DFT results

## tetragonal yttrium orthoniobate (No. 88), +1.5% strain along the [001] axis, no transverse cell relaxation
r2SCAN+D3(BJ) results
lowest optical phonon at the zone centre (negative if imaginary): 106.3 cm⁻¹
mean electronic relative permittivity: 4.403
long-wavelength refractive index (mean over directions): 2.098
birefringence (extraordinary less ordinary index): -0.061

## HfZrZnIn (P4mm)
r2SCAN results
lowest optical phonon at the zone centre (negative if imaginary): 89.83 cm⁻¹

## NbNi3 (No. 59)
PBEsol results
lowest optical phonon at the zone centre (negative if imaginary): 144.8 cm⁻¹

## Hf2ZrSSe5 (No. 8), (001)-plane biaxial strain: +2%
HSE06+D3 results
lowest optical phonon at the zone centre (negative if imaginary): 55.67 cm⁻¹

## CaIn2SnO6 (No. 146), under 3 GPa pressure
PBEsol results
lowest optical phonon at the zone centre (negative if imaginary): 132.6 cm⁻¹

## SnSi11 (No. 115)
r2SCAN results
lowest optical phonon at the zone centre (negative if imaginary): 71.09 cm⁻¹
mean lattice thermal conductivity at 300 K: 52.74 W/(m K)
lattice thermal conductivity across the c axis at 300 K: 66.18 W/(m K)
lattice thermal conductivity along the c axis at 300 K: 25.86 W/(m K)
mean lattice thermal conductivity at 300 K with a single isotope of each element: 57.09 W/(m K)

## VRuIrPt (No. 47), cell parameters taken from VFeIrPt
PBEsol results
lowest optical phonon at the zone centre (negative if imaginary): 92.73 cm⁻¹

## ScSeF (No. 12), (001)-plane biaxial strain: +1.5%
HSE06+D3 results
lowest optical phonon at the zone centre (negative if imaginary): 86.67 cm⁻¹

## WVN (C2/m)
SevenNet-0 (machine-learned potential) results
lowest optical phonon at the zone centre (negative if imaginary): 92.34 cm⁻¹

## MoSi2-type HfPd2
r2SCAN results
lowest optical phonon at the zone centre (negative if imaginary): 133.2 cm⁻¹

## NH4At (No. 44)
r2SCAN results
lowest optical phonon at the zone centre (negative if imaginary): -111.4 cm⁻¹
mean electronic relative permittivity: 3.085
long-wavelength refractive index (mean over directions): 1.756

## LaAgPb (P63mc)
PET-OMAD-S (machine-learned potential) results
lowest optical phonon at the zone centre (negative if imaginary): 65.06 cm⁻¹

## arsenic(III) selenide (As2Se3) (No. 12)
r2SCAN+D3(BJ) results
lowest optical phonon at the zone centre (negative if imaginary): 45.21 cm⁻¹

## CdHg4Te5 (Imm2)
PBEsol results
lowest optical phonon at the zone centre (negative if imaginary): 19.63 cm⁻¹

## TaPt (Cmcm), +3% biaxial strain in the (010) plane
r2SCAN results
lowest optical phonon at the zone centre (negative if imaginary): 74.59 cm⁻¹

## 4H-gallium(II) selenide
PET-OMat-S+D3(BJ) (machine-learned potential) results
lowest optical phonon at the zone centre (negative if imaginary): 12.59 cm⁻¹

## davemaoite (monocalcium silicate) (No. 221)
PBEsol results
lowest optical phonon at the zone centre (negative if imaginary): 220.2 cm⁻¹
mean electronic relative permittivity: 3.829
long-wavelength refractive index (mean over directions): 1.957
birefringence (extraordinary less ordinary index): 0.000
observed: CaSiO3 (phase not stated): refractive index 1.63 (powder); CaSiO3 (wollastonite, P-1): size of the birefringence 0.014 (single crystal, at 589 nm)

## Ti3ReNi2 (No. 123)
vdW-DF-cx results
lowest optical phonon at the zone centre (negative if imaginary): 99.14 cm⁻¹

## Sr2Sc2O5 (No. 12)
MACE-MPA-0 (machine-learned potential) results
lowest optical phonon at the zone centre (negative if imaginary): 103.3 cm⁻¹

## Cu2CdPbSTe3 (No. 8)
r2SCAN results
lowest optical phonon at the zone centre (negative if imaginary): 45.56 cm⁻¹

## TaNb4Mo (No. 65)
r2SCAN results
lowest optical phonon at the zone centre (negative if imaginary): 113.8 cm⁻¹

## tin monocarbide (SnC) (No. 136), +1% strain along the [001] axis, no transverse cell relaxation
r2SCAN+D3(BJ)-ATM results
lowest optical phonon at the zone centre (negative if imaginary): 49.18 cm⁻¹

## NbTi3Si2Ge2 (No. 6)
PBEsol results
lowest optical phonon at the zone centre (negative if imaginary): 121.3 cm⁻¹
electron-phonon coupling constant λ: 0.329
electrons' mean free path at 300 K: 5.719 nm

## Hg3S2Se (No. 44), cell parameters taken from Cd3S2Se
PET-MAD-S 1.6 (machine-learned potential) results
lowest optical phonon at the zone centre (negative if imaginary): 18.44 cm⁻¹

## Zr2Se (No. 164), cell parameters taken from Zr2S
SevenNet-l3i5 (machine-learned potential) results
lowest optical phonon at the zone centre (negative if imaginary): 171.5 cm⁻¹

## Rb2PdF3Br (No. 38)
PET-MAD-S 1.6+D3(BJ) (machine-learned potential) results
lowest optical phonon at the zone centre (negative if imaginary): 57.18 cm⁻¹

## cubic rhenium(VI) oxide (No. 221)
HSEsol results
lowest optical phonon at the zone centre (negative if imaginary): 388.5 cm⁻¹

## KAlMo2O8 (P-3m1)
PBEsol results
lowest optical phonon at the zone centre (negative if imaginary): 41.82 cm⁻¹

## NbAuAl (No. 107)
MACE-MPA-0 (machine-learned potential) results
lowest optical phonon at the zone centre (negative if imaginary): 105.1 cm⁻¹

## InAl7N5AsP2 (No. 6)
SOGGA11 results
lowest optical phonon at the zone centre (negative if imaginary): 66.21 cm⁻¹

## Ti3In3Al2 (No. 189)
PBEsol results
lowest optical phonon at the zone centre (negative if imaginary): 76.84 cm⁻¹

## InGa3Al2N6 (No. 21)
r2SCAN results
lowest optical phonon at the zone centre (negative if imaginary): 150.4 cm⁻¹
mean lattice thermal conductivity at 300 K: 66.47 W/(m K)
mean lattice thermal conductivity at 300 K with a single isotope of each element: 68.65 W/(m K)